DFT results

Within MS2, CsPbI3 in No. 63 is found to have a calculated minimum direct band gap of 2.602 eV.

Within PET-MAD-S 1.6 (machine-learned potential), La4RhAu2In in R-3m (at 1.5 GPa) is found to have a V/N of 25.7 Å³ per atom.

wolframite-type InVO4 in No. 13 (+0.8% equibiaxial strain in (001)) was studied in HSE06, where its calculated VBM–CBM gap equals 3.03 eV.

Ca3Mn2N4 in No. 12 (FM ordering) was studied in WC, where its calculated VBM–CBM gap equals 0.00 eV.

AgCu5 in No. 189 was studied in PET-MAD-S 1.6 (machine-learned potential), where its V/N equals 12.5 Å³ per atom.

LiLa2O3H in No. 71 ([100], [010] shear strain component = +4.5%) was studied in HSE06+BSE (remark: doubtful), where its binding energy of the lowest zero-momentum exciton equals 0.410 eV and its real part of the complex refractive index at 589 nm with excitonic effects equals 2.256.

D88 Mn5Ge3 (+2.4% equibiaxial strain in (0001)) was studied in r2SCAN, where its net magnetization equals 1.88 μB/atom. As measured, unstrained Mn5Ge3 (D8_8, P63/mcm) has a saturation moment per atom of 1.56 μB (0 K).

Within BEEF-vdW, Ba2RuZnO6 in Fm-3m (remark: not the ground state) is found to have a net magnetization of 0.20 μB/atom.

Within WC, BaYPt4 in F-43m is found to have a calculated VBM–CBM gap of 0.00 eV.

Within r2SCAN, Co4AuSn5 in No. 123 is found to have a heat of formation of 0.26 eV atom⁻¹.

ordered HfS1.25Te0.75 in No. 156 was studied in r²SCAN+D3(BJ), where its V/N equals 25.3 Å³ per atom.

Within r2SCAN, Pt2Cu3Au3 in No. 10 (ordered, space group P2/m, 53% unlike pairs) is found to have a reflectivity at 589 nm of 66.71 %, a n(589 nm) of 1.768, an extinction coefficient at 589 nm of 3.685 and an extinction coefficient at 193 nm of 1.537.

LiScRhPt in No. 216 was studied in HSE06, where its heat of formation equals -0.96 eV atom⁻¹.

Within HSE06, Cu2ZnSiS4 in No. 40 is found to have a calculated VBM–CBM gap of 2.44 eV. Measurements on Cu2ZnSiS4 (orthorhombic, wurtzite-derived, Pmn21) find a band gap of 3.04 eV.

Within r2SCAN, Nb2TaAl in P4/mmm is found to have a compression modulus of 174 GPa.

PdSiTe in No. 29 (+2% equibiaxial strain in (100)) was studied in PBEsol, where its V/N equals 20.1 Å³ per atom.